Calculated properties

V2WMoS8 (P3m1), v(S)^{0} defect (site 6 of 8), 36-atom cell / r2SCAN meta-GGA / density of states within about 0.4 eV of the Fermi level: 0.162 states/eV per atom / spin polarisation near the Fermi level: -51.41 % / net spin moment of the cell: 5.78 μB / largest spin moment on one atom: 0.953 μB
Ga4Al3P2As5 (R3m) / HSE06 hybrid DFT / theoretical widest gap near the Fermi level: 1.798 eV / theoretical gap between filled and empty levels: 1.798 eV
scheelite-type ZrGeO4, Zn(Ge) defect, 1 in 4 / HSE06 hybrid DFT / theoretical widest gap near the Fermi level: 4.365 eV / theoretical gap between filled and empty levels: 0.133 eV / net spin moment of the cell: 2 μB / largest spin moment on one atom: 0.554 μB
MoVS3Se, I(S) defect (site 2 of 3) in a sheet, 5.56% I / HSE06 hybrid DFT / density of states within about 0.4 eV of the Fermi level: 0.256 states/eV per atom
Ir3NiB3 (R-3), neutral Ni-on-Ir antisite, 28-atom cell, from the pure elements / DFT-LDA (remark: doubtful: it includes the strain energy of another functional's geometry) / defect formation energy: 0.19 eV
SrFeCr2O8 (P-3), N(O) defect (1-fold site), 1 in 24 / DFT (PBEsol) / substitution energy: 3.33 eV
PtAu8Ag6 (R-3) / r2SCAN meta-GGA / density of states within about 0.4 eV of the Fermi level: 0.256 states/eV per atom
(100) CuGaAl surface (P4/nmm), 16.3 Å film / HSE06 hybrid DFT (remark: doubtful: it includes the strain energy of another functional's geometry) / surface energy: 1.16 J/m2
Bi2O2Te (I4/mmm), Y(Bi) defect, 1 in 10 / HSE06 hybrid DFT / substitution energy: -5.82 eV
InGa2N3 (Pmn21) / HSE06 hybrid DFT / theoretical band gap: 1.73 eV
Ta2O5 (Cmmm), Ir(Ta) defect, 1 in 8 / DFT (PBEsol) / substitution energy: 8.58 eV
(010) Mg3Se2Te surface (Cc), 19.4 Å film / r2SCAN+rVV10 / electron affinity: 3.32 eV